{"compound": "monoclinic HfO2", "space_group": "#14", "system": "hafnium-site rhodium, overall spin moment 3 μB when the defect charge is +2, 2 μB when it is +1", "method": "hybrid DFT (HSE06)", "remark": "the same atoms are lower as another defect; the spin is unsure; such values missed their lab check", "accepting-mode phonon energy ħΩ for charge state +2, along the +2/+1 configuration coordinate [meV]": 26, "ΔE_rel at q = +1, initial geometry q = +2 [eV]": 1.15, "Huang–Rhys factor in charge state +1, starting from the geometry of charge state +2": 33, "accepting-mode phonon energy ħΩ for charge state +1, along the +2/+1 configuration coordinate [meV]": 30, "spectral width of the emission at T = 0 K (e⁻ capture, initial q = +2) [eV]": 0.52}